According to the study of adsorption in HSE06 (starting from r2SCAN's structures), the (01-12) surface of CoAu7Bi4Sb12 in R-3 has a COOH adsorption energy (HSE06) of -0.47 eV, a HCOO adsorption energy (HSE06) of -0.72 eV and an E$_{ads}$(COOH) − E$_{ads}$(HCOO) (HSE06) of 0.25 eV.
At the the study of adsorption in HSE06 (starting from r2SCAN's structures) level, a (101)-oriented surface of NiP$_2$ in Pnnm, orthorhombic (slab: large) shows a COOH adsorption energy (HSE06) of -0.43 eV, a HCOO adsorption energy (HSE06) of -0.63 eV and an E$_{ads}$(COOH) − E$_{ads}$(HCOO) (HSE06) of 0.20 eV.